Relaxed structures from a DFT study of these cases:
- dicarbonyl(cyclopentadienyl)(ethyl)ruthenium adsorbed on a full inhibitor layer of bis(dimethylamino)dimethylsilane (bound by SiMe2(NMe2)2 → SiC4H12N* + C2H6N*; 1.1 per nm²) on bare TiN(100)
- the reaction RuCpEt(CO)2 → Ru(C5H5)Et(CO)* + CO* (RuCpEt(CO)2 = dicarbonyl(cyclopentadienyl)(ethyl)ruthenium) at a full inhibitor layer of bis(dimethylamino)dimethylsilane (bound by SiMe2(NMe2)2 → SiC4H12N* + C2H6N*; 1.1 per nm²) on bare TiN(100)
- the reaction RuCpEt(CO)2 → Ru(C5H5)(CO)2* + Et* (RuCpEt(CO)2 = dicarbonyl(cyclopentadienyl)(ethyl)ruthenium) at a full inhibitor layer of bis(dimethylamino)dimethylsilane (bound by SiMe2(NMe2)2 → SiC4H12N* + C2H6N*; 1.1 per nm²) on bare TiN(100)
- the reaction [C2H6N]* + RuCpEt(CO)2 → [C2H6N]Ru(C5H5)Et(CO)* + CO (RuCpEt(CO)2 = dicarbonyl(cyclopentadienyl)(ethyl)ruthenium) at a full inhibitor layer of bis(dimethylamino)dimethylsilane (bound by SiMe2(NMe2)2 → SiC4H12N* + C2H6N*; 1.1 per nm²) on bare TiN(100)
- dicarbonyl(cyclopentadienyl)(ethyl)ruthenium adsorbed on a full inhibitor layer of bis(dimethylamino)dimethylsilane (bound by SiMe2(NMe2)2 → SiC4H12N* + C2H6N*; 1.1 per nm²), less one molecule per cell, on bare TiN(100)
- the reaction RuCpEt(CO)2 → Ru(C5H5)Et(CO)* + CO* (RuCpEt(CO)2 = dicarbonyl(cyclopentadienyl)(ethyl)ruthenium) at a full inhibitor layer of bis(dimethylamino)dimethylsilane (bound by SiMe2(NMe2)2 → SiC4H12N* + C2H6N*; 1.1 per nm²), less one molecule per cell, on bare TiN(100)
- the reaction RuCpEt(CO)2 → Ru(C5H5)(CO)2* + Et* (RuCpEt(CO)2 = dicarbonyl(cyclopentadienyl)(ethyl)ruthenium) at a full inhibitor layer of bis(dimethylamino)dimethylsilane (bound by SiMe2(NMe2)2 → SiC4H12N* + C2H6N*; 1.1 per nm²), less one molecule per cell, on bare TiN(100)
- the reaction [C2H6N]* + RuCpEt(CO)2 → [C2H6N]Ru(C5H5)Et(CO)* + CO (RuCpEt(CO)2 = dicarbonyl(cyclopentadienyl)(ethyl)ruthenium) at a full inhibitor layer of bis(dimethylamino)dimethylsilane (bound by SiMe2(NMe2)2 → SiC4H12N* + C2H6N*; 1.1 per nm²), less one molecule per cell, on bare TiN(100)

They can include metastable forms and reference structures, such as a clean host or a free molecule. Learned potentials proposed many of the starting structures, and made any amorphous part.

A slab (C15H28N82O2RuSiTi80), relaxed in r2SCAN+rVV10 with the first 80 atoms held:
209
Lattice="13.3585 0 0 0 13.3585 0 0 0 27.5" pbc="T T F"
N 0 0 6
N 6.679 0 6
Ti 4.676 0.668 6
Ti 11.355 0.668 6
N 2.672 1.336 6
N 9.351 1.336 6
Ti 0.668 2.004 6
Ti 7.347 2.004 6
N 5.343 2.672 6
N 12.023 2.672 6
Ti 3.34 3.34 6
Ti 10.019 3.34 6
N 1.336 4.008 6
N 8.015 4.008 6
Ti 6.011 4.676 6
Ti 12.691 4.676 6
N 4.008 5.343 6
N 10.687 5.343 6
Ti 2.004 6.011 6
Ti 8.683 6.011 6
N 0 6.679 6
N 6.679 6.679 6
Ti 4.676 7.347 6
Ti 11.355 7.347 6
N 2.672 8.015 6
N 9.351 8.015 6
Ti 0.668 8.683 6
Ti 7.347 8.683 6
N 5.343 9.351 6
N 12.023 9.351 6
Ti 3.34 10.019 6
Ti 10.019 10.019 6
N 1.336 10.687 6
N 8.015 10.687 6
Ti 6.011 11.355 6
Ti 12.691 11.355 6
N 4.008 12.023 6
N 10.687 12.023 6
Ti 2.004 12.691 6
Ti 8.683 12.691 6
Ti 0 0 8.112
Ti 6.679 0 8.112
N 4.676 0.668 8.112
N 11.355 0.668 8.112
Ti 2.672 1.336 8.112
Ti 9.351 1.336 8.112
N 0.668 2.004 8.112
N 7.347 2.004 8.112
Ti 5.343 2.672 8.112
Ti 12.023 2.672 8.112
N 3.34 3.34 8.112
N 10.019 3.34 8.112
Ti 1.336 4.008 8.112
Ti 8.015 4.008 8.112
N 6.011 4.676 8.112
N 12.691 4.676 8.112
Ti 4.008 5.343 8.112
Ti 10.687 5.343 8.112
N 2.004 6.011 8.112
N 8.683 6.011 8.112
Ti 0 6.679 8.112
Ti 6.679 6.679 8.112
N 4.676 7.347 8.112
N 11.355 7.347 8.112
Ti 2.672 8.015 8.112
Ti 9.351 8.015 8.112
N 0.668 8.683 8.112
N 7.347 8.683 8.112
Ti 5.343 9.351 8.112
Ti 12.023 9.351 8.112
N 3.34 10.019 8.112
N 10.019 10.019 8.112
Ti 1.336 10.687 8.112
Ti 8.015 10.687 8.112
N 6.011 11.355 8.112
N 12.691 11.355 8.112
Ti 4.008 12.023 8.112
Ti 10.687 12.023 8.112
N 2.004 12.691 8.112
N 8.683 12.691 8.112
Ti 4.695 0.658 10.24
Ti 11.392 0.653 10.213
N 2.674 1.328 10.242
N 9.362 1.333 10.234
Ti 0.658 1.98 10.211
Ti 7.333 1.993 10.229
N 5.34 2.668 10.235
N 12.021 2.67 10.234
Ti 3.342 3.334 10.223
Ti 10.022 3.334 10.215
N 1.334 4.006 10.235
N 8.016 4.008 10.234
Ti 6.005 4.669 10.226
Ti 12.686 4.672 10.218
N 10.688 5.344 10.235
N 4.007 5.355 10.235
Ti 2.006 6.02 10.214
Ti 8.688 6.016 10.215
N 0.004 6.684 10.238
N 6.68 6.679 10.236
Ti 4.686 7.375 10.206
Ti 11.364 7.354 10.216
N 2.665 8.022 10.239
N 9.344 8.017 10.237
Ti 0.649 8.713 10.238
Ti 7.312 8.699 10.215
Ti 3.363 10.018 10.239
Ti 10.042 10.006 10.222
N 8.022 10.684 10.237
Ti 6.003 11.347 10.236
Ti 12.706 11.36 10.238
N 3.999 12.025 10.246
N 10.687 12.02 10.246
Ti 1.97 12.682 10.24
Ti 8.661 12.7 10.233
N 0 13.354 10.249
N 6.677 13.352 10.241
N 5.342 9.354 10.257
N 12.024 9.357 10.255
N 1.341 10.684 10.263
Ti 2.585 1.37 12.221
Ti 9.37 1.357 12.217
Ti 12.033 2.678 12.244
Ti 5.359 2.769 12.234
Ti 1.339 4.035 12.218
Ti 8.034 4.011 12.221
Ti 10.683 5.338 12.225
Ti 3.988 5.351 12.221
Ti 0.004 6.675 12.229
Ti 6.678 6.661 12.224
Ti 2.674 8.021 12.232
Ti 9.351 8.005 12.221
Ti 8.018 10.67 12.222
Ti 3.986 11.93 12.242
Ti 10.68 12.018 12.239
N 11.342 0.668 12.327
N 0.677 2.028 12.32
N 4.668 7.324 12.322
N 11.344 7.323 12.329
Ti 11.999 9.326 12.333
N 3.349 10.011 12.35
Ti 1.303 10.694 12.344
N 6.016 11.355 12.349
Ti 6.809 13.345 12.314
N 7.354 2.017 12.363
N 3.333 3.344 12.383
N 10.023 3.34 12.386
N 6.012 4.684 12.4
N 12.693 4.681 12.379
N 2.002 6.018 12.382
N 8.687 6.011 12.384
N 0.664 8.666 12.358
N 7.353 8.675 12.354
N 10.001 10.012 12.355
N 12.678 11.359 12.379
N 2.005 12.708 12.363
N 8.71 12.685 12.396
Ti 13.334 0.006 12.505
Ti 5.367 9.318 12.563
N 4.666 0.678 12.664
Si 4.919 0.55 14.383
H 12.699 2.583 14.55
O 11.782 9.048 14.501
N 5.318 9.119 14.526
O 1.444 10.64 14.517
N 6.631 0.069 14.631
C 13.256 0.46 14.624
H 3.22 8.983 14.662
H 3.949 11.583 14.744
H 7.392 2.037 14.846
H 5.196 3.039 14.847
H 6.22 11.353 14.837
H 11.343 1.468 14.86
H 7.388 9.191 14.909
H 0.936 0.613 14.954
H 8.574 0.738 15.08
C 12.406 1.643 15.061
H 7.918 11.826 15.081
H 2.796 12.86 15.131
H 12.91 12.907 15.13
H 3.579 2.458 15.214
H 4.1 7.524 15.21
C 4.12 8.63 15.173
C 3.853 12.594 15.167
C 7.535 1.042 15.26
C 4.637 2.185 15.253
C 6.469 8.784 15.333
C 6.874 12.115 15.255
H 6.606 7.689 15.421
C 12.111 9.65 15.475
C 0.755 10.667 15.49
H 12.487 1.886 16.13
H 4.045 8.985 16.212
H 4.141 12.484 16.218
H 7.384 1.076 16.346
H 4.925 2.099 16.305
H 6.72 12.161 16.341
H 6.364 9.167 16.36
Ru 12.848 10.656 16.775
H 11.168 13.046 17.466
C 11.774 12.296 17.95
H 0.439 13.226 17.981
C 13.159 12.394 18.236
H 10.329 10.635 18.348
C 11.333 11.022 18.424
C 0.207 11.197 18.906
C 12.439 10.351 19.03
H 1.206 10.973 19.246
H 12.421 9.377 19.492

A slab (C15H28N82O2RuSiTi80), relaxed in r2SCAN+rVV10 with the first 80 atoms held:
209
Lattice="13.3585 0 0 0 13.3585 0 0 0 27.5" pbc="T T F"
N 0 0 6
N 6.679 0 6
Ti 4.676 0.668 6
Ti 11.355 0.668 6
N 2.672 1.336 6
N 9.351 1.336 6
Ti 0.668 2.004 6
Ti 7.347 2.004 6
N 5.343 2.672 6
N 12.023 2.672 6
Ti 3.34 3.34 6
Ti 10.019 3.34 6
N 1.336 4.008 6
N 8.015 4.008 6
Ti 6.011 4.676 6
Ti 12.691 4.676 6
N 4.008 5.343 6
N 10.687 5.343 6
Ti 2.004 6.011 6
Ti 8.683 6.011 6
N 0 6.679 6
N 6.679 6.679 6
Ti 4.676 7.347 6
Ti 11.355 7.347 6
N 2.672 8.015 6
N 9.351 8.015 6
Ti 0.668 8.683 6
Ti 7.347 8.683 6
N 5.343 9.351 6
N 12.023 9.351 6
Ti 3.34 10.019 6
Ti 10.019 10.019 6
N 1.336 10.687 6
N 8.015 10.687 6
Ti 6.011 11.355 6
Ti 12.691 11.355 6
N 4.008 12.023 6
N 10.687 12.023 6
Ti 2.004 12.691 6
Ti 8.683 12.691 6
Ti 0 0 8.112
Ti 6.679 0 8.112
N 4.676 0.668 8.112
N 11.355 0.668 8.112
Ti 2.672 1.336 8.112
Ti 9.351 1.336 8.112
N 0.668 2.004 8.112
N 7.347 2.004 8.112
Ti 5.343 2.672 8.112
Ti 12.023 2.672 8.112
N 3.34 3.34 8.112
N 10.019 3.34 8.112
Ti 1.336 4.008 8.112
Ti 8.015 4.008 8.112
N 6.011 4.676 8.112
N 12.691 4.676 8.112
Ti 4.008 5.343 8.112
Ti 10.687 5.343 8.112
N 2.004 6.011 8.112
N 8.683 6.011 8.112
Ti 0 6.679 8.112
Ti 6.679 6.679 8.112
N 4.676 7.347 8.112
N 11.355 7.347 8.112
Ti 2.672 8.015 8.112
Ti 9.351 8.015 8.112
N 0.668 8.683 8.112
N 7.347 8.683 8.112
Ti 5.343 9.351 8.112
Ti 12.023 9.351 8.112
N 3.34 10.019 8.112
N 10.019 10.019 8.112
Ti 1.336 10.687 8.112
Ti 8.015 10.687 8.112
N 6.011 11.355 8.112
N 12.691 11.355 8.112
Ti 4.008 12.023 8.112
Ti 10.687 12.023 8.112
N 2.004 12.691 8.112
N 8.683 12.691 8.112
N -0.001 0.001 10.24
Ti 4.693 0.662 10.24
Ti 11.389 0.65 10.214
N 2.675 1.333 10.248
N 9.363 1.339 10.235
Ti 0.664 1.988 10.231
Ti 7.334 1.993 10.232
N 5.339 2.67 10.238
N 12.021 2.671 10.236
Ti 3.332 3.333 10.232
Ti 10.024 3.36 10.221
N 1.331 4.004 10.25
N 8.017 4.009 10.234
Ti 6.007 4.669 10.231
Ti 12.684 4.682 10.203
N 4.006 5.351 10.239
Ti 2.004 6.003 10.221
Ti 8.705 6.012 10.225
N 0.004 6.683 10.228
N 6.683 6.678 10.239
Ti 11.35 7.325 10.215
Ti 4.68 7.374 10.206
N 2.667 8.017 10.236
N 9.343 8.018 10.242
Ti 0.658 8.691 10.219
Ti 7.31 8.696 10.221
N 12.023 9.353 10.245
Ti 3.378 10.017 10.23
Ti 10.031 10.014 10.226
N 1.34 10.686 10.241
N 8.021 10.683 10.24
Ti 6.007 11.35 10.239
Ti 12.696 11.384 10.215
N 4.001 12.028 10.244
N 10.682 12.022 10.24
Ti 1.973 12.703 10.232
Ti 8.663 12.697 10.236
N 6.678 13.352 10.242
N 10.69 5.342 10.263
N 5.344 9.353 10.259
Ti 2.575 1.371 12.236
Ti 9.366 1.354 12.214
Ti 12.027 2.67 12.228
Ti 5.362 2.77 12.239
Ti 8.044 4.013 12.222
Ti 3.982 5.35 12.227
Ti 0.003 6.69 12.22
Ti 6.674 6.665 12.226
Ti 2.67 8.021 12.229
Ti 9.356 8.006 12.228
Ti 12.02 9.337 12.249
Ti 1.306 10.686 12.225
Ti 8.02 10.668 12.23
Ti 3.98 11.93 12.238
Ti 10.679 12.022 12.244
N 11.346 0.677 12.341
Ti 1.33 4.041 12.298
N 12.697 4.678 12.253
N 4.668 7.324 12.325
N 11.355 7.354 12.31
N 12.687 11.34 12.345
N 6.012 11.356 12.349
Ti 6.805 13.344 12.317
N 0.657 2.009 12.376
N 7.354 2.017 12.368
N 3.335 3.344 12.388
N 10.026 3.336 12.372
N 6.013 4.686 12.401
Ti 10.722 5.343 12.375
N 2.001 6.028 12.372
N 8.689 6.017 12.381
N 0.665 8.686 12.369
N 7.354 8.675 12.362
N 3.329 10.018 12.371
N 10.02 10.007 12.391
N 2.002 12.692 12.369
N 8.709 12.687 12.399
Ti 13.334 13.343 12.502
Ti 5.359 9.324 12.55
N 4.66 0.675 12.665
Si 4.908 0.56 14.385
N 5.284 9.135 14.526
N 6.61 0.054 14.639
O 0.83 4.29 14.63
H 8.561 4.756 14.706
H 3.186 9.091 14.682
H 3.888 11.618 14.749
C 13.154 13.202 14.671
H 5.237 3.043 14.828
H 11.413 11.884 14.753
H 7.4 2.014 14.855
H 7.354 9.124 14.904
H 6.172 11.341 14.854
H 11.035 0.243 14.975
C 13.124 4.693 14.951
O 12.17 8.165 15.045
H 0.523 12.443 14.992
H 8.562 0.695 15.073
H 0.122 0.795 15.116
H 10.154 2.59 15.119
H 7.881 11.791 15.051
H 2.757 12.929 15.131
C 4.655 2.207 15.24
H 3.605 2.509 15.201
C 11.92 7.031 15.171
H 3.993 7.574 15.164
C 4.074 8.679 15.172
C 3.807 12.63 15.175
C 11.774 12.826 15.202
C 7.53 1.016 15.264
C 6.424 8.734 15.319
C 6.846 12.096 15.254
H 6.526 7.63 15.369
C 9.263 4.601 15.512
Ru 11.467 5.267 15.453
C 10.086 3.465 15.746
H 4.033 8.99 16.227
H 4.086 12.517 16.228
H 4.947 2.125 16.292
H 6.727 12.145 16.344
H 11.741 12.656 16.286
H 7.392 1.051 16.352
H 6.335 9.084 16.36
C 9.492 5.525 16.571
H 9.017 6.489 16.676
C 10.804 3.686 16.96
H 11.516 3.003 17.4
C 10.436 4.954 17.476
H 10.802 5.406 18.383

A slab (C6H18N82SiTi80), relaxed in r2SCAN+rVV10 with the first 80 atoms held:
187
Lattice="13.3585 0 0 0 13.3585 0 0 0 25" pbc="T T F"
N 0 0 6
N 6.679 0 6
Ti 4.676 0.668 6
Ti 11.355 0.668 6
N 2.672 1.336 6
N 9.351 1.336 6
Ti 0.668 2.004 6
Ti 7.347 2.004 6
N 5.343 2.672 6
N 12.023 2.672 6
Ti 3.34 3.34 6
Ti 10.019 3.34 6
N 1.336 4.008 6
N 8.015 4.008 6
Ti 6.011 4.676 6
Ti 12.691 4.676 6
N 4.008 5.343 6
N 10.687 5.343 6
Ti 2.004 6.011 6
Ti 8.683 6.011 6
N 0 6.679 6
N 6.679 6.679 6
Ti 4.676 7.347 6
Ti 11.355 7.347 6
N 2.672 8.015 6
N 9.351 8.015 6
Ti 0.668 8.683 6
Ti 7.347 8.683 6
N 5.343 9.351 6
N 12.023 9.351 6
Ti 3.34 10.019 6
Ti 10.019 10.019 6
N 1.336 10.687 6
N 8.015 10.687 6
Ti 6.011 11.355 6
Ti 12.691 11.355 6
N 4.008 12.023 6
N 10.687 12.023 6
Ti 2.004 12.691 6
Ti 8.683 12.691 6
Ti 0 0 8.112
Ti 6.679 0 8.112
N 4.676 0.668 8.112
N 11.355 0.668 8.112
Ti 2.672 1.336 8.112
Ti 9.351 1.336 8.112
N 0.668 2.004 8.112
N 7.347 2.004 8.112
Ti 5.343 2.672 8.112
Ti 12.023 2.672 8.112
N 3.34 3.34 8.112
N 10.019 3.34 8.112
Ti 1.336 4.008 8.112
Ti 8.015 4.008 8.112
N 6.011 4.676 8.112
N 12.691 4.676 8.112
Ti 4.008 5.343 8.112
Ti 10.687 5.343 8.112
N 2.004 6.011 8.112
N 8.683 6.011 8.112
Ti 0 6.679 8.112
Ti 6.679 6.679 8.112
N 4.676 7.347 8.112
N 11.355 7.347 8.112
Ti 2.672 8.015 8.112
Ti 9.351 8.015 8.112
N 0.668 8.683 8.112
N 7.347 8.683 8.112
Ti 5.343 9.351 8.112
Ti 12.023 9.351 8.112
N 3.34 10.019 8.112
N 10.019 10.019 8.112
Ti 1.336 10.687 8.112
Ti 8.015 10.687 8.112
N 6.011 11.355 8.112
N 12.691 11.355 8.112
Ti 4.008 12.023 8.112
Ti 10.687 12.023 8.112
N 2.004 12.691 8.112
N 8.683 12.691 8.112
Ti 4.691 0.664 10.232
Ti 11.356 0.666 10.211
N 2.676 1.331 10.241
N 9.355 1.339 10.234
Ti 0.67 2.004 10.222
Ti 7.34 1.991 10.234
N 5.344 2.669 10.237
N 12.022 2.673 10.238
Ti 3.342 3.328 10.223
Ti 10.019 3.344 10.214
N 1.334 4.009 10.237
N 8.016 4.011 10.236
Ti 6.007 4.671 10.228
Ti 12.687 4.68 10.217
N 10.687 5.346 10.238
N 4.007 5.351 10.238
Ti 2.004 6.011 10.217
Ti 8.688 6.02 10.216
N 0.003 6.68 10.239
N 6.679 6.68 10.239
Ti 11.359 7.347 10.221
Ti 4.683 7.373 10.208
N 2.67 8.015 10.236
N 9.343 8.019 10.24
Ti 0.665 8.686 10.219
Ti 7.312 8.696 10.221
N 12.022 9.352 10.237
Ti 3.373 10.012 10.23
Ti 10.021 10.014 10.217
N 1.341 10.684 10.238
N 8.015 10.686 10.239
Ti 6.002 11.352 10.24
Ti 12.688 11.355 10.211
N 4.008 12.024 10.239
N 10.682 12.023 10.238
Ti 2.009 12.69 10.23
Ti 8.663 12.699 10.235
N 6.678 13.353 10.243
N 13.357 13.357 10.238
N 5.344 9.353 10.261
Ti 2.58 1.366 12.23
Ti 9.375 1.357 12.225
Ti 12.032 2.673 12.231
Ti 5.361 2.768 12.235
Ti 1.333 4.024 12.228
Ti 8.033 4.014 12.223
Ti 3.986 5.349 12.224
Ti 10.687 5.344 12.23
Ti 0.003 6.68 12.232
Ti 6.677 6.665 12.228
Ti 2.671 8.019 12.23
Ti 9.355 8.012 12.226
Ti 12.021 9.354 12.23
Ti 1.309 10.687 12.223
Ti 8.018 10.67 12.226
Ti 3.971 11.932 12.239
Ti 10.679 12.025 12.229
Ti 13.345 13.345 12.228
N 4.667 7.324 12.328
N 6.013 11.357 12.35
Ti 6.808 13.344 12.314
N 11.359 0.671 12.386
N 0.662 2.006 12.401
N 7.353 2.017 12.371
N 3.334 3.343 12.385
N 10.026 3.345 12.389
N 6.011 4.684 12.403
N 12.689 4.682 12.387
N 2 6.017 12.389
N 8.689 6.015 12.387
N 11.354 7.348 12.386
N 0.662 8.684 12.386
N 7.355 8.676 12.364
N 3.328 10.016 12.371
N 10.02 10.012 12.388
N 12.685 11.353 12.388
N 1.996 12.691 12.388
N 8.71 12.686 12.399
Ti 5.358 9.326 12.539
N 4.658 0.677 12.682
Si 4.912 0.542 14.392
N 5.275 9.151 14.529
N 6.619 0.054 14.647
H 3.179 9.101 14.681
H 3.935 11.581 14.757
H 7.38 2.021 14.859
H 5.199 3.02 14.869
H 7.344 9.138 14.908
H 6.198 11.338 14.853
H 7.903 11.799 15.046
H 8.564 0.724 15.072
H 2.778 12.867 15.139
H 3.58 2.453 15.237
H 3.987 7.583 15.155
C 4.068 8.688 15.17
C 3.833 12.589 15.184
C 7.527 1.025 15.269
C 4.635 2.171 15.278
C 6.413 8.744 15.318
C 6.867 12.096 15.255
H 6.518 7.64 15.36
H 4.025 8.992 16.228
H 4.117 12.482 16.237
H 4.926 2.081 16.329
H 6.75 12.138 16.346
H 7.39 1.054 16.358
H 6.323 9.085 16.363

A slab (C15H28N82O2RuSiTi80), relaxed in r2SCAN+rVV10 with the first 80 atoms held:
209
Lattice="13.3585 0 0 0 13.3585 0 0 0 27.5" pbc="T T F"
N 0 0 6
N 6.679 0 6
Ti 4.676 0.668 6
Ti 11.355 0.668 6
N 2.672 1.336 6
N 9.351 1.336 6
Ti 0.668 2.004 6
Ti 7.347 2.004 6
N 5.343 2.672 6
N 12.023 2.672 6
Ti 3.34 3.34 6
Ti 10.019 3.34 6
N 1.336 4.008 6
N 8.015 4.008 6
Ti 6.011 4.676 6
Ti 12.691 4.676 6
N 4.008 5.343 6
N 10.687 5.343 6
Ti 2.004 6.011 6
Ti 8.683 6.011 6
N 0 6.679 6
N 6.679 6.679 6
Ti 4.676 7.347 6
Ti 11.355 7.347 6
N 2.672 8.015 6
N 9.351 8.015 6
Ti 0.668 8.683 6
Ti 7.347 8.683 6
N 5.343 9.351 6
N 12.023 9.351 6
Ti 3.34 10.019 6
Ti 10.019 10.019 6
N 1.336 10.687 6
N 8.015 10.687 6
Ti 6.011 11.355 6
Ti 12.691 11.355 6
N 4.008 12.023 6
N 10.687 12.023 6
Ti 2.004 12.691 6
Ti 8.683 12.691 6
Ti 0 0 8.112
Ti 6.679 0 8.112
N 4.676 0.668 8.112
N 11.355 0.668 8.112
Ti 2.672 1.336 8.112
Ti 9.351 1.336 8.112
N 0.668 2.004 8.112
N 7.347 2.004 8.112
Ti 5.343 2.672 8.112
Ti 12.023 2.672 8.112
N 3.34 3.34 8.112
N 10.019 3.34 8.112
Ti 1.336 4.008 8.112
Ti 8.015 4.008 8.112
N 6.011 4.676 8.112
N 12.691 4.676 8.112
Ti 4.008 5.343 8.112
Ti 10.687 5.343 8.112
N 2.004 6.011 8.112
N 8.683 6.011 8.112
Ti 0 6.679 8.112
Ti 6.679 6.679 8.112
N 4.676 7.347 8.112
N 11.355 7.347 8.112
Ti 2.672 8.015 8.112
Ti 9.351 8.015 8.112
N 0.668 8.683 8.112
N 7.347 8.683 8.112
Ti 5.343 9.351 8.112
Ti 12.023 9.351 8.112
N 3.34 10.019 8.112
N 10.019 10.019 8.112
Ti 1.336 10.687 8.112
Ti 8.015 10.687 8.112
N 6.011 11.355 8.112
N 12.691 11.355 8.112
Ti 4.008 12.023 8.112
Ti 10.687 12.023 8.112
N 2.004 12.691 8.112
N 8.683 12.691 8.112
Ti 4.683 0.659 10.162
Ti 11.357 0.669 10.209
N 2.68 1.329 10.245
N 9.35 1.338 10.235
Ti 0.671 1.998 10.224
Ti 7.328 1.991 10.233
N 5.339 2.666 10.227
N 12.024 2.673 10.235
Ti 3.345 3.322 10.218
Ti 10.024 3.344 10.208
N 1.337 4.008 10.236
N 8.017 4.009 10.235
Ti 6.014 4.689 10.235
Ti 12.691 4.677 10.209
N 4.005 5.35 10.233
N 10.683 5.349 10.237
Ti 2.001 6.019 10.21
Ti 8.662 6.034 10.236
N -0.001 6.681 10.237
N 6.683 6.685 10.216
Ti 11.354 7.35 10.226
Ti 4.71 7.363 10.231
N 2.679 8.017 10.234
N 9.345 8.019 10.244
Ti 0.667 8.684 10.215
Ti 7.328 8.684 10.248
N 12.017 9.353 10.241
Ti 3.365 10.017 10.234
Ti 10.001 10.015 10.226
N 1.342 10.685 10.24
Ti 12.69 11.353 10.214
N 10.681 12.022 10.237
Ti 2.015 12.692 10.235
Ti 8.66 12.691 10.231
N -0.001 13.355 10.238
N 5.349 9.353 10.28
N 8.012 10.685 10.254
Ti 6.016 11.344 10.268
N 4.017 12.024 10.259
N 6.669 13.354 10.273
Ti 2.59 1.35 12.241
Ti 9.368 1.353 12.221
Ti 12.035 2.672 12.228
Ti 5.35 2.766 12.234
Ti 1.335 4.018 12.221
Ti 8.044 4 12.216
Ti 10.688 5.344 12.227
Ti 3.97 5.353 12.211
Ti 0.003 6.676 12.229
Ti 2.672 8.022 12.232
Ti 12.023 9.354 12.233
Ti 1.315 10.69 12.226
Ti 10.679 12.03 12.227
Ti 13.35 13.345 12.23
N 7.35 2.011 12.349
N 5.995 4.647 12.34
Ti 6.67 6.622 12.339
N 4.656 7.336 12.323
Ti 9.351 8.017 12.259
N 7.353 8.682 12.344
Ti 8.024 10.701 12.313
Ti 3.987 11.941 12.265
Ti 6.772 13.343 12.332
N 11.36 0.671 12.381
N 0.668 2.003 12.4
N 3.322 3.345 12.352
N 10.029 3.341 12.384
N 12.692 4.68 12.382
N 1.997 6.016 12.384
N 8.721 5.997 12.35
N 11.36 7.347 12.383
N 0.662 8.685 12.385
Ti 5.379 9.297 12.45
N 3.334 10.014 12.358
N 10.035 10.018 12.362
N 6.008 11.358 12.399
N 12.685 11.353 12.384
N 2.002 12.685 12.4
N 8.702 12.716 12.362
N 4.657 0.701 12.835
H 8.45 8.179 14.227
C 6.663 6.004 14.404
Si 4.862 1.007 14.536
H 5.309 3.579 14.482
O 8.157 11.031 14.538
H 7.396 2.393 14.615
H 3.242 8.182 14.575
H 3.491 10.387 14.739
H 5.082 11.182 14.749
N 5.16 9.086 14.761
H 4.581 7.05 14.886
C 4.721 2.826 15.017
H 3.681 3.155 14.993
N 6.487 0.526 15.074
C 4.202 8.042 15.121
C 4.511 10.343 15.148
H 10.774 7.982 15.238
H 2.572 0.699 15.317
H 8.486 1.16 15.263
C 7.476 1.583 15.332
C 8.604 8.026 15.303
C 7.615 10.299 15.296
O 6.691 5.36 15.357
H 3.365 12.498 15.39
H 8.536 6.956 15.487
C 3.518 0.203 15.561
H 10.116 9.589 15.554
C 9.971 8.525 15.754
H 5.082 2.882 16.051
H 5.898 12.139 16.146
H 3.926 8.077 16.181
H 4.433 10.47 16.236
C 6.538 13.006 16.25
H 7.359 1.996 16.344
Ru 6.914 8.992 16.262
H 7.559 12.654 16.401
H 3.697 0.356 16.629
H 10.121 8.367 16.825
H 6.238 0.194 17.158
H 5.553 6.622 17.623
H 8.201 6.856 17.877
C 6.087 7.527 17.867
C 7.482 7.649 18.018
C 5.509 8.823 18.107
H 4.457 9.061 18.095
C 7.793 9.009 18.315
C 6.554 9.725 18.387
H 8.774 9.412 18.507
H 6.446 10.775 18.611
